DFT results

HSE06+D3 predicts that Kr (krypton) (space group P6_3/mmc, hexagonal) (at p = 2 GPa) has a change in volume of -31.70 %.
optB86b-vdW predicts that CdCN2 (space group R-3m) (-1.5% uniaxial strain along [11-20]) has an energy relative to the unstrained cell of 0.895 meV/atom and a uniaxial stress, positive in tension of -1.216 GPa.
GFN1-xTB (tight binding) gives Sn4SiGe5 (space group R3m) a lowest optical phonon at the zone centre (negative if imaginary) of 22.28 cm⁻¹.
HSE06 predicts that LiAgAl2TeSe3 (space group Cm) has a density of 4.382 g/cm³, a mean distance to the nearest neighbour of 2.485 Å, a lattice constant a of 7.922 Å, a lattice constant b of 8.110 Å, a lattice constant c of 7.405 Å and a β of the conventional cell of 121.8 °.